Co2Ni2Cu, (001)-oriented slab, thickness: approx. 12 Å, indexing: ordered cell | GGA-PBEsol | lattice constant a 2.456 Å | lattice constant b 3.470 Å | mean distance to the nearest neighbour 2.405 Å | height between the outermost atoms 11.03 Å
Ni2AlSb (Pmn21) | r²SCAN | density of states within about 0.4 eV of the Fermi level 0.323 states/eV per atom
MnW (Pm-3m) | GGA-PBEsol (remark: doubtful) | energy of mixing from W and Mn in the Im-3m structure 64.42 meV/atom
NbSe2 (P63/mmc), two-dimensional (2D) nanosheet, 4L | r²SCAN+D3(BJ)-ATM | cleavage energy 0.33 J/m²